{"compound": "ZnO grown in a hydrogen ambient (10^0 bar, 1000 °C, anion share 1) with Na at a doping level of 10^18 cm⁻³", "method": "VASP (PBEsol with hybrid band edges)", "remark": "hydrogen from H2 or its compound with the anion, whichever gives it the lower chemical potential", "acceptor ionization energy [eV]": 0.579}
{"compound": "boron-doped silicon (3×10¹⁴ cm⁻³) at a strain of −0.55%", "method": "effective-mass theory with HSE06 parameters and dopant level, in ionisation statistics", "freezeout temperature [K]": 61.1}